formula, symmetry, method, remark, excess enthalpy over a mechanical mixture of Pnma BaIr and Pnma SrIr [meV/atom]
Ba3SrIr4, Pm, optB88-vdW, doubtful: it includes the strain energy of another functional's geometry, 4.232